DFT results

- Zr2CN4 (P-3m1): r2SCAN lowest optical phonon at the zone centre (negative if imaginary) 150.2 cm⁻¹, mean lattice thermal conductivity at 300 K 5.548 W/(m K), lattice thermal conductivity across the c axis at 300 K 6.074 W/(m K), lattice thermal conductivity along the c axis at 300 K 4.496 W/(m K), mean lattice thermal conductivity at 300 K with a single isotope of each element 5.599 W/(m K)